rhombohedral BTO, aluminum-for-titanium substitution by HSE06 hybrid DFT (remark: further charges may be stable) → (+/-) defect level above the top of the valence band 0.91 eV, (+/-) defect level below the bottom of the conduction band 3.29 eV
Ca2IrO4 (010) [No. 65], IrO2-terminated, with O beneath and, on the other side, O-terminated, with 2 Ca beneath by r2SCAN meta-GGA → average surface energy 1.22 J m⁻², mean direction-averaged surface stress (tensile positive) 0.8 N/m
scheelite-type YVO4 [I41/a], (101) surface, ending in Y over O, from the bulk band edges by HSE06 hybrid DFT → electron affinity 2.46 eV
Mg6TiO8 [Fm-3m], interstitial O, in the growth that favours it most by r²SCAN with HSE06 band edges → ΔHf (EF = E_VBM + Eg/2) 3.51 eV